| crystal | space group | case | method | remark | result |
|---|---|---|---|---|---|
| Li9NS3 | Pm-3m | Pb substituting for Li (8-fold site), 1 in 36 | AM05 | doubtful: the moment doesn't fit the electron count, so bands are partly filled on this k-mesh | net spin moment of the cell 0.850 μB; largest spin moment on one atom 0.228 μB |
| Sb3O4Cl | P2/c | neutral Cl vacancy defect, 32-atom cell | r²SCAN | - | net spin moment of the cell 1 μB |
| 6H-BaFeO3 | P63/mmc | Sc substituting for Ba (site 2 of 2), 1 in 6 | HSE06 | - | net spin moment of the cell 19 μB; largest spin moment on one atom 4.123 μB |
| La2GeMoO8 | I-4 | In replacing Ge, 1 in 5 | PBEsol | - | net spin moment of the cell 1 μB; largest spin moment on one atom 0.105 μB |